{"formula": "amorphous SiO2 with 4.1 OH per nm²", "case": "bis(tert-butylimido)bis(dimethylamido)molybdenum adsorbed on a full inhibitor layer of butylphosphonic acid (bound by BuPO3H2 + OH* → PC4H10O3* + H2O; 3.4 per nm²), less one molecule per cell,, 1.45 nm² cell", "xc": "transition-state theory on r2SCAN+rVV10", "remark": "not checked against measurements; one patch of a glass that a learned potential made; the slab has a lower form; with estimated vibrations", "Arrhenius desorption activation energy of the intact molecule at 250 °C [eV]": 0.89, "base-10 logarithm of the Arrhenius A factor for non-dissociative desorption in s⁻¹ at 250 °C": 19.7, "lg(k_des/s⁻¹), molecular desorption, T = 150 °C": 9.1, "lg(k_des/s⁻¹), molecular desorption, T = 250 °C": 11.1, "lg(k_des/s⁻¹), molecular desorption, T = 350 °C": 12.5}
{"formula": "bare Mo(110)", "case": "tricarbonyl(trimethylenemethane)ruthenium adsorbed on a full inhibitor layer of trimethoxy(propyl)silane (bound by Si(nPr)(OMe)3 → SiC5H13O2* + CH2O* + ½ H2; 2.0 per nm²), less one molecule per cell,, 1.54 nm² cell", "xc": "transition-state theory on r2SCAN+rVV10", "remark": "not checked against measurements; the adsorbed molecule has taken so much charge that it has all but reacted; with estimated vibrations", "Arrhenius desorption activation energy of the intact molecule at 250 °C [eV]": 5.65, "base-10 logarithm of the Arrhenius A factor for non-dissociative desorption in s⁻¹ at 250 °C": 19.8, "lg(k_des/s⁻¹), molecular desorption, T = 150 °C": -47.5, "lg(k_des/s⁻¹), molecular desorption, T = 250 °C": -34.6, "lg(k_des/s⁻¹), molecular desorption, T = 350 °C": -25.9}
{"formula": "pristine Cu(111)", "case": "MoCl5 adsorbed on a full inhibitor layer of butanethiol (bound by BuSH → C4H9S* + ½ H2; 6.1 per nm²), 1.48 nm² supercell", "xc": "transition-state theory on rev-vdW-DF2//r2SCAN+rVV10", "remark": "not checked against measurements; the adsorbed precursor is ionized, so this holds only at about one per cell; with estimated vibrations", "Arrhenius desorption activation energy of the intact molecule at 400 °C [eV]": 0.91, "lg(k_des/s⁻¹), molecular desorption, T = 250 °C": 8.0, "lg(k_des/s⁻¹), molecular desorption, T = 400 °C": 10.0, "lg(k_des/s⁻¹), molecular desorption, T = 550 °C": 11.2}
{"formula": "a-Si3N4 with 4.3 F/nm² and 4.3 NH/nm²", "case": "(dimethylamino)trimethylsilane adsorbed, 1.16 nm² supercell", "xc": "transition-state theory on r2SCAN+rVV10", "remark": "not checked against measurements; one patch of a glass that a learned potential made; the slab has a lower form", "Arrhenius desorption activation energy of the intact molecule at 250 °C [eV]": 0.65, "base-10 logarithm of the Arrhenius A factor for non-dissociative desorption in s⁻¹ at 250 °C": 18.0, "lg(k_des/s⁻¹), molecular desorption, T = 150 °C": 10.3, "lg(k_des/s⁻¹), molecular desorption, T = 250 °C": 11.8, "lg(k_des/s⁻¹), molecular desorption, T = 350 °C": 12.8}
{"formula": "clean TiN(100) surface", "case": "pentanenitrile adsorbed, 1.16 nm² supercell", "xc": "transition-state theory on optB88-vdW//r2SCAN+rVV10", "remark": "not checked against measurements", "Arrhenius desorption activation energy of the intact molecule at 250 °C [eV]": 0.96, "lg(k_des/s⁻¹), molecular desorption, T = 150 °C": 6.1, "lg(k_des/s⁻¹), molecular desorption, T = 250 °C": 8.3, "lg(k_des/s⁻¹), molecular desorption, T = 350 °C": 9.8, "lg(k_des/s⁻¹), molecular desorption, T = 450 °C": 10.8}
{"formula": "pristine W(110)", "case": "methoxo(methyl)bis(methylcyclopentadienyl)hafnium adsorbed on a full inhibitor layer of butanal (bound by butanal → C4H7O* + ½ H2; 4.0 per nm²), less one molecule per cell,, 1.48 nm² supercell", "xc": "transition-state theory on r2SCAN+rVV10", "remark": "not checked against measurements; with estimated vibrations", "Arrhenius desorption activation energy of the intact molecule at 250 °C [eV]": 1.01, "base-10 logarithm of the Arrhenius A factor for non-dissociative desorption in s⁻¹ at 250 °C": 18.8, "lg(k_des/s⁻¹), molecular desorption, T = 150 °C": 6.7, "lg(k_des/s⁻¹), molecular desorption, T = 250 °C": 9.0, "lg(k_des/s⁻¹), molecular desorption, T = 350 °C": 10.6}
{"formula": "Cu2O(100) surface bearing 5.6 bridging OH groups per nm², representing the native oxide of copper", "case": "acetic acid adsorbed, 1.43 nm² supercell", "xc": "transition-state theory on r2SCAN+rVV10", "remark": "not checked against measurements", "Arrhenius desorption activation energy of the intact molecule at 250 °C [eV]": 0.85, "base-10 logarithm of the Arrhenius A factor for non-dissociative desorption in s⁻¹ at 250 °C": 17.3, "lg(k_des/s⁻¹), molecular desorption, T = 150 °C": 7.2, "lg(k_des/s⁻¹), molecular desorption, T = 250 °C": 9.1, "lg(k_des/s⁻¹), molecular desorption, T = 350 °C": 10.4, "lg(k_des/s⁻¹), molecular desorption, T = 450 °C": 11.3}
{"formula": "amorphous Al2O3 with 7.2×10¹⁴ OH/cm²", "case": "Mo(CO)6 adsorbed on a full inhibitor layer of hexafluoroacetylacetone (enol) (bound by Hhfac + OH* → C5HO2F6* + H2O; 2.7 per nm²), less one molecule per cell,, 1.11 nm² supercell", "xc": "transition-state theory on r2SCAN+rVV10", "remark": "not checked against measurements; one patch of a glass that a learned potential made; the slab has a lower form; with estimated vibrations", "Arrhenius desorption activation energy of the intact molecule at 250 °C [eV]": 0.50, "base-10 logarithm of the Arrhenius A factor for non-dissociative desorption in s⁻¹ at 250 °C": 16.4, "lg(k_des/s⁻¹), molecular desorption, T = 150 °C": 10.5, "lg(k_des/s⁻¹), molecular desorption, T = 250 °C": 11.6, "lg(k_des/s⁻¹), molecular desorption, T = 350 °C": 12.4}
{"formula": "pristine Ru(0001)", "case": "isopropoxodimethylaluminium adsorbed on a full inhibitor layer of aniline (bound by aniline → C6H6N* + ½ H2; 1.9 per nm²), 1.57 nm² supercell", "xc": "transition-state theory on r2SCAN+rVV10", "remark": "not checked against measurements; with estimated vibrations", "Arrhenius desorption activation energy of the intact molecule at 250 °C [eV]": 2.05, "base-10 logarithm of the Arrhenius A factor for non-dissociative desorption in s⁻¹ at 250 °C": 19.6, "lg(k_des/s⁻¹), molecular desorption, T = 150 °C": -4.8, "lg(k_des/s⁻¹), molecular desorption, T = 250 °C": -0.1, "lg(k_des/s⁻¹), molecular desorption, T = 350 °C": 3.0}
{"formula": "amorphous HfO2 with 6.7×10¹⁴ OH/cm²", "case": "methoxo(methyl)bis(methylcyclopentadienyl)hafnium adsorbed on a full inhibitor layer of (dimethylamino)trimethylsilane (bound by SiMe3(NMe2) + H* → SiC3H9* + C2H7N; 2.5 per nm²), less one molecule per cell,, 1.19 nm² supercell", "xc": "transition-state theory on optB88-vdW//r2SCAN+rVV10", "remark": "not checked against measurements; one patch of a glass that a learned potential made; with estimated vibrations", "Arrhenius desorption activation energy of the intact molecule at 250 °C [eV]": 1.30, "lg(k_des/s⁻¹), molecular desorption, T = 150 °C": 3.2, "lg(k_des/s⁻¹), molecular desorption, T = 250 °C": 6.2, "lg(k_des/s⁻¹), molecular desorption, T = 350 °C": 8.2}
{"formula": "hydroxylated monoclinic ZrO2(-111), with 4.5 bridging OH per nm²", "case": "MoCl5 adsorbed on a full inhibitor layer of aniline (bound by aniline + OH* → C6H6N* + H2O; 2.3 per nm²), less one molecule per cell,, 1.33 nm² cell", "xc": "transition-state theory on r2SCAN+rVV10", "remark": "not checked against measurements; with estimated vibrations", "Arrhenius desorption activation energy of the intact molecule at 400 °C [eV]": 2.57, "base-10 logarithm of the Arrhenius A factor for non-dissociative desorption in s⁻¹ at 400 °C": 17.8, "lg(k_des/s⁻¹), molecular desorption, T = 250 °C": -7.0, "lg(k_des/s⁻¹), molecular desorption, T = 400 °C": -1.5, "lg(k_des/s⁻¹), molecular desorption, T = 550 °C": 2.0}
{"formula": "amorphous TiO2 with 4.1×10¹⁴ OH/cm²", "case": "tricarbonyl(trimethylenemethane)ruthenium adsorbed on a full inhibitor layer of butylphosphonic acid (bound by BuPO3H2 + OH* → PC4H10O3* + H2O; 3.4 per nm²), 1.46 nm² supercell", "xc": "transition-state theory on ωB97M-V//r2SCAN+rVV10", "remark": "not checked against measurements; one patch of a glass that a learned potential made; with estimated vibrations", "Arrhenius desorption activation energy of the intact molecule at 250 °C [eV]": 0.68, "lg(k_des/s⁻¹), molecular desorption, T = 150 °C": 9.4, "lg(k_des/s⁻¹), molecular desorption, T = 250 °C": 11.0, "lg(k_des/s⁻¹), molecular desorption, T = 350 °C": 12.0}
{"formula": "amorphous WO3 with 4.1 OH per nm² (a model of tungsten's native oxide)", "case": "HfCl4 adsorbed, 1.46 nm² cell", "xc": "transition-state theory on r2SCAN+rVV10", "remark": "not checked against measurements; one patch of a glass that a learned potential made", "Arrhenius desorption activation energy of the intact molecule at 250 °C [eV]": 1.20, "base-10 logarithm of the Arrhenius A factor for non-dissociative desorption in s⁻¹ at 250 °C": 17.3, "lg(k_des/s⁻¹), molecular desorption, T = 150 °C": 3.0, "lg(k_des/s⁻¹), molecular desorption, T = 250 °C": 5.8, "lg(k_des/s⁻¹), molecular desorption, T = 350 °C": 7.6, "lg(k_des/s⁻¹), molecular desorption, T = 450 °C": 8.9}
{"formula": "amorphous Ta2O5 with 4.7×10¹⁴ OH/cm²", "case": "bis(ethylcyclopentadienyl)ruthenium adsorbed on a full inhibitor layer of trimethoxy(propyl)silane (bound by Si(nPr)(OMe)3 + H* → SiC5H13O2* + CH4O; 1.6 per nm²), less one molecule per cell,, 1.27 nm² supercell", "xc": "transition-state theory on r2SCAN+rVV10", "remark": "not checked against measurements; one patch of a glass that a learned potential made; the slab has a lower form; with estimated vibrations", "Arrhenius desorption activation energy of the intact molecule at 250 °C [eV]": 1.05, "base-10 logarithm of the Arrhenius A factor for non-dissociative desorption in s⁻¹ at 250 °C": 18.2, "lg(k_des/s⁻¹), molecular desorption, T = 150 °C": 5.7, "lg(k_des/s⁻¹), molecular desorption, T = 250 °C": 8.1, "lg(k_des/s⁻¹), molecular desorption, T = 350 °C": 9.7}